{"compound": "Mg2YSi2", "space_group": "I4/mmm", "method": "DFT-r2SCAN", "crystal density [g cm⁻³]": 3.206, "mean nearest-neighbour (NN) spacing [angstrom]": 2.650, "a-axis lattice constant [angstrom]": 4.176, "lattice parameter c [angstrom]": 11.51, "average distance between Si and its 5 nearest neighbours [angstrom]": 2.625}
{"compound": "CdHgMg4S2Te3Se", "space_group": "Cm", "system": "(2,2) superlattice", "method": "DFT-HSE06", "crystal density [g cm⁻³]": 4.436, "mean nearest-neighbour (NN) spacing [angstrom]": 2.590, "a-axis lattice constant [angstrom]": 22.62, "cell length b [angstrom]": 4.359, "lattice parameter c [angstrom]": 15.08, "angle between the a and c axes of the conventional cell [deg]": 109.4}
{"compound": "Rh6CoNi intermetallic", "space_group": "Pmma", "system": "(2,2) superlattice", "method": "DFT-PBEsol", "crystal density [g cm⁻³]": 11.84, "mean nearest-neighbour (NN) spacing [angstrom]": 2.619, "a-axis lattice constant [angstrom]": 5.266, "cell length b [angstrom]": 3.716, "lattice parameter c [angstrom]": 10.53, "average distance between Co and its 12 nearest neighbours [angstrom]": 2.628}
{"compound": "Zr2Ti2TeSSe6", "space_group": "Pm", "system": "(1,1) superlattice", "method": "r²SCAN+D3(BJ)", "crystal density [g cm⁻³]": 5.169, "mean nearest-neighbour (NN) spacing [angstrom]": 2.602, "a-axis lattice constant [angstrom]": 6.370, "cell length b [angstrom]": 3.672, "lattice parameter c [angstrom]": 12.52, "angle between the a and c axes of the conventional cell [deg]": 90.09}
{"compound": "Zn2Hg4TeSSe4", "space_group": "Cm", "system": "2 + 2 superlattice", "method": "DFT-r2SCAN", "crystal density [g cm⁻³]": 7.096, "mean nearest-neighbour (NN) spacing [angstrom]": 2.511, "a-axis lattice constant [angstrom]": 7.392, "cell length b [angstrom]": 12.75, "lattice parameter c [angstrom]": 13.98, "angle between the a and c axes of the conventional cell [deg]": 90.16}
{"compound": "Fe2CoPdNi4 intermetallic", "space_group": "P4/mmm", "system": "(1,1) superlattice", "method": "DFT-PBEsol", "crystal density [g cm⁻³]": 9.488, "mean nearest-neighbour (NN) spacing [angstrom]": 2.475, "a-axis lattice constant [angstrom]": 5.023, "lattice parameter c [angstrom]": 3.551, "average distance between Pd and its 12 nearest neighbours [angstrom]": 2.533, "average distance between Co and its 12 nearest neighbours [angstrom]": 2.490}
{"compound": "RhAl2Cu2 intermetallic", "space_group": "P4/n", "system": "(2,2) superlattice", "method": "DFT-r2SCAN", "crystal density [g cm⁻³]": 7.172, "mean nearest-neighbour (NN) spacing [angstrom]": 2.474, "a-axis lattice constant [angstrom]": 6.054, "lattice parameter c [angstrom]": 7.175, "average distance between Cu and its 12 nearest neighbours [angstrom]": 2.639, "average distance between Al and its 12 nearest neighbours [angstrom]": 2.687}
{"compound": "InGaAsSb", "space_group": "P2221", "method": "DFT-r2SCAN", "crystal density [g cm⁻³]": 5.513, "mean nearest-neighbour (NN) spacing [angstrom]": 2.591, "a-axis lattice constant [angstrom]": 6.118, "cell length b [angstrom]": 6.159, "lattice parameter c [angstrom]": 6.095, "average distance between As and its 4 nearest neighbours [angstrom]": 2.594}
{"compound": "barium palladium ruthenium silicide (BaPdRuSi2)", "space_group": "I-4m2", "method": "DFT-r2SCAN", "crystal density [g cm⁻³]": 6.354, "mean nearest-neighbour (NN) spacing [angstrom]": 2.600, "a-axis lattice constant [angstrom]": 4.128, "lattice parameter c [angstrom]": 12.30, "average distance between Si and its 4 nearest neighbours [angstrom]": 2.382}
{"compound": "Ti2TaMoGeSi", "space_group": "Pm", "system": "(2,2) superlattice", "method": "DFT-r2SCAN", "crystal density [g cm⁻³]": 8.453, "mean nearest-neighbour (NN) spacing [angstrom]": 2.571, "a-axis lattice constant [angstrom]": 7.197, "cell length b [angstrom]": 3.508, "lattice parameter c [angstrom]": 7.367, "angle between the a and c axes of the conventional cell [deg]": 90.73}
{"compound": "InBiTeSe", "space_group": "P3m1", "system": "(3,3) superlattice", "method": "DFT-r2SCAN", "crystal density [g cm⁻³]": 7.080, "mean nearest-neighbour (NN) spacing [angstrom]": 3.091, "a-axis lattice constant [angstrom]": 4.418, "lattice parameter c [angstrom]": 22.08, "average distance between Te and its 6 nearest neighbours [angstrom]": 3.220, "average distance between Se and its 6 nearest neighbours [angstrom]": 3.076}
{"compound": "Zn4Ga2MgAl intermetallic", "space_group": "C2/m", "system": "(1,1) superlattice", "method": "DFT-r2SCAN", "crystal density [g cm⁻³]": 5.869, "mean nearest-neighbour (NN) spacing [angstrom]": 2.748, "a-axis lattice constant [angstrom]": 9.368, "cell length b [angstrom]": 2.900, "lattice parameter c [angstrom]": 9.507, "angle between the a and c axes of the conventional cell [deg]": 97.79}
{"compound": "VMoNi4 intermetallic", "space_group": "Pmmn", "system": "(2,2) superlattice", "method": "DFT-r2SCAN", "crystal density [g cm⁻³]": 9.140, "mean nearest-neighbour (NN) spacing [angstrom]": 2.507, "a-axis lattice constant [angstrom]": 3.603, "cell length b [angstrom]": 7.579, "lattice parameter c [angstrom]": 5.079, "average distance between V and its 12 nearest neighbours [angstrom]": 2.535}
{"compound": "L12 MnNi3", "space_group": "Pm-3m", "method": "DFT-PBEsol", "crystal density [g cm⁻³]": 8.910, "mean nearest-neighbour (NN) spacing [angstrom]": 2.478, "a-axis lattice constant [angstrom]": 3.505, "average distance between Mn and its 12 nearest neighbours [angstrom]": 2.478, "experimental value": "a = 3.593 Å (L1_2)"}
{"compound": "AuAlZn", "space_group": "P4/nmm", "system": "3 + 3 superlattice", "method": "DFT-r2SCAN", "crystal density [g cm⁻³]": 8.834, "mean nearest-neighbour (NN) spacing [angstrom]": 2.597, "a-axis lattice constant [angstrom]": 4.187, "lattice parameter c [angstrom]": 18.61, "average distance between Al and its 4 nearest neighbours [angstrom]": 2.584, "average distance between Zn and its 4 nearest neighbours [angstrom]": 2.627}
{"compound": "TiTe", "space_group": "P-6m2", "method": "DFT-r2SCAN", "crystal density [g cm⁻³]": 6.848, "mean nearest-neighbour (NN) spacing [angstrom]": 2.795, "a-axis lattice constant [angstrom]": 3.675, "lattice parameter c [angstrom]": 3.638, "average distance between Ti and its 6 nearest neighbours [angstrom]": 2.795}